Calculated properties

| Compound | Space group | System | Method | Remark | Result | expt. |
|---|---|---|---|---|---|---|
| monoclinic ZnScGaO4 | P2/m | - | DFT (r2SCAN) | - | ε_elec from r2SCAN 4.01 | - |
| ZnIn2SnP4 | I-42m | temperature: 300, mass of: Zn, mass: 115.0 | Boltzmann equation in r2SCAN+rVV10, with Zn's mass set to 115 | - | Tr(κph)/3 at room temperature from the phonon Boltzmann equation at the r2SCAN level, with one atomic species assigned a different mass 31.99 W/(m·K); largest eigenvalue of κ_lat (r2SCAN, phonon BTE, T = 300 K, one element's mass altered) 32.01 W/(m·K); κ_lat along the lowest-conductivity axis (T = 300 K, BTE, r²SCAN, mass of one atomic species changed) 31.95 W/(m·K); κL,max/κL,min at room temperature (r²SCAN, BTE, mass of one element modified) 1.00; isotopically pure average lattice thermal conductivity at room temperature (r2SCAN, BTE, one element's mass changed) 34.14 W/(m·K); mean relative phonon linewidth at room temperature (BTE, r2SCAN, one element's mass changed) 0.35 % | - |
| CeMg2Si2-type BaPd2As2 | - | - | G0W0 from r2SCAN | - | hot-electron lifetime at 2 eV (G0W0) 11.1 fs; mean free path for inelastic scattering of 2 eV electrons at the G0W0 level 7.2 nm; mean free path for inelastic scattering of 5 eV electrons at the G0W0 level 1.71 nm; G0W0 hole lifetime at 2 eV 6.0 fs; hole λ_inel (2 eV, G₀W₀) 1.2 nm | - |
| hexagonal ScFe3Si2 | P6/mmm | - | Meep, on r2SCAN | - | polarization extinction ratio (PER) of the wire grid at 193 nm 23.8 dB; wire-grid transmission for the passed polarisation at 193 nm 30 % | - |
| orthorhombic Rb2HfS3 | Pnma | - | AMSET (on r2SCAN's bands) | - | electron drift mobility in the photodiode 6.9 cm2/V·s; photodiode hole mobility μh 5.6 cm2/V·s | - |
| 9R perovskite BaSiO3 | - | temperature: 300 | Boltzmann equation in PBEsol | - | average lattice thermal conductivity at room temperature from the Boltzmann transport equation (PBEsol) 6.50 W/(m·K); lattice thermal conductivity along the least conductive direction at room temperature (BTE, PBEsol) 5.62 W/(m·K); max/min anisotropy ratio of κ_lat at room temperature from Boltzmann transport calculations using the PBEsol functional 1.47; average fractional linewidth Γ/ω at room temperature from the phonon BTE with PBEsol force constants 2.72 %; relative contribution of phonon coherences to the lattice thermal conductivity at room temperature (BTE, PBEsol) 8.45 % | - |
| monoclinic CsRb2LuTe3 | C2/m | - | HSEsol | - | calculated smallest direct band-gap energy Eg,dir 2.98 eV; calculated band gap in the presence of spin-orbit coupling 2.79 eV; D_calc 4.23 g/cc; formation energy ΔEcp relative to the most competing phases 57 meV/atom | - |
| trigonal Mn2ScO6 | P-31m | (10-11) face | DFT (r2SCAN) | - | surface energy per unit area 0.91 J m-2 | - |
| tetragonal Zr4FePt | I422 | (310) face | DFT (r2SCAN) | - | surface energy per unit area 1.82 J m-2 | - |
| tetragonal Ba3Nb2S7 | I4/mmm | (110) face | DFT (r2SCAN) | - | work function φ 4.42 eV | - |
| Nowotny–Juza LiMgAs | - | - | r2SCAN+rVV10 | - | V/N 19.4 A^3/atom | - |
| tetragonal Cu2InGaSe4 | I-42m | - | DFT (r2SCAN) | - | phonon thermal conductivity κph in the direction where it is highest, from the Boltzmann equation with r2SCAN at room temperature 7.16 W/(m·K) | - |
| Sc3Cu4Ge4 | Immm | - | DFT-PBEsol | - | G 71 GPa; modulus of elasticity 178 GPa | - |
| hafnon (HfSiO4) | - | - | G0W0 with spin-orbit coupling | - | calculated E_gap 8.24 eV | HfSiO4 (amorphous): band gap 6.0 eV |
| BiSb3Se6 | P21/m | - | AMSET without the carriers' screening of phonons (r2SCAN's bands fitted to HSE06's, with spin-orbit coupling) | - | ratio of POP to total scattering rate for electrons in the pristine crystal at T = 600 K 93 %; n-type power factor anisotropy at 600 K (AMSET, best-axis peak over worst-axis value at the same doping) 12.1; peak n-type thermoelectric power factor S²σ at 600 K along the most favorable axis, from AMSET 10.2 μW/(cm K²); electron conductivity σn at 600 K (10¹⁹ electrons/cm³, AMSET) 31 S/cm; μe (n = 10¹⁹ cm⁻³, 600 K, AMSET) 19 cm2/V·s | - |
| Hf2N2Se | P-3m1 | - | DFT (r2SCAN) | - | net spin moment 0.00 μ_B/atom | - |
| cubic MnGa2O4 | Fd-3m | - | hybrid DFT (HSE06) | - | calculated E_gap 3.20 eV | - |
| BaPbCl2F2 | P4mm | - | r2SCAN, static, by perturbation theory | - | largest static nonlinear optical coefficient d for parallel polarisations 1.79 pm/V; powder-averaged static SHG coefficient 1.39 pm/V | - |
| double perovskite Tb2NiMnO6 | - | temperature: 300, grain: 50, mass of: Tb, mass: 45.0 | Boltzmann equation in r2SCAN+U, with Tb's mass set to 45 | without scattering by spins | average lattice thermal conductivity at room temperature (BTE, r2SCAN+U) with the atomic mass of one element changed 8.94 W/(m·K); largest principal value of the r2SCAN+U BTE lattice thermal conductivity tensor at room temperature after mass substitution on one element 9.71 W/(m·K); lattice thermal conductivity along the least conductive direction at room temperature (BTE, r2SCAN+U, atomic mass of one element modified) 8.52 W/(m·K); max/min anisotropy of κ_lat at room temperature from the r2SCAN+U phonon BTE with mass substitution on one element 1.14; mean lattice thermal conductivity κl at room temperature with all elements monoisotopic and one assigned a different mass (Boltzmann transport, r2SCAN with a Hubbard U) 8.98 W/(m·K); κL along a at room temperature (r2SCAN+U BTE, one element's mass changed) 8.69 W/(m·K) | - |
| orthorhombic TiRuO4 | Cmmm | - | r2SCAN+DMFT at 600 K with no U on the anions, paramagnetic, from the conductivity under 0.5 eV | - | DMFT plasma frequency from the optical conductivity below 0.5 eV 2.75 eV | - |
| rhombohedral ZnGaPS | R3m | - | r2SCAN with independent particles and HSE06's gap, at 589 nm | - | Δn at 589 nm (for hν < direct Eg) 0.057; refractive index n at 589 nm (below the direct band gap) 2.79 | - |
| V2SnC MAX phase | P63/mmc | (0001) surface | DFT-PBEsol | - | work function φ 4.70 eV | - |
| monoclinic Ca2B2O5 | P21/c | - | Boltzmann equation in r2SCAN | - | wave-like tunneling fraction of the lattice thermal conductivity at room temperature from the Boltzmann transport equation with r2SCAN 14.85 %; highest-to-lowest directional ratio of lattice thermal conductivity κl at room temperature obtained by solving the BTE with r2SCAN force constants 1.41; lattice thermal conductivity along the least conductive direction at room temperature (r2SCAN) 3.21 W/(m·K); mean fractional phonon linewidth at room temperature from r²SCAN Boltzmann transport calculations 2.16 %; average lattice thermal conductivity at room temperature from the Boltzmann transport equation with r2SCAN 3.74 W/(m·K) | - |
| hexagonal SmCdGa | P-62m | - | DFT (r2SCAN) | - | width of the photon-energy range with indefinite permittivity 0.00 eV; CIELAB chroma 3; CIE L* 80; a* -3; b* color value (+ yellow, − blue) -1; smallest eigenvalue of the plasma frequency tensor 1.08 eV | - |